Computed values

With r²SCAN, we obtain for a neutral V_Al center (next to 9 Al and 3 Ga) in Al3Ga2 in R-3m, #166 (supercell of 65 atoms, under aluminum-rich conditions) (remark: doubtful) a defect formation energy of 0.43 eV.
With r²SCAN, we obtain for a neutral V_Mn center in MnTa3 in Pm-3n, #223 (supercell of 32 atoms, under manganese-rich conditions) a defect formation energy of 2.97 eV.